low-density non-crystalline InGaZnO4 (mass density 4.75 g/cm³), O atom (neighbours Ga at 1.79 Å (which has 4 O), Zn at 1.90 Å (4 O), Zn at 1.92 Å (4 O)), pristine, quenched model 4, 1 eV broadening, energies calibrated against the measured ZnO peak; LAK with a full core hole on r2SCAN geometries (remark: not checked against measurements; a learned potential made the glass); σ_peak (O K-edge absorption, 1st of 2 peaks): 0.88 Mb; O K-edge XAS intensity at the top of peak 2 of 2 (as a cross section): 0.66 Mb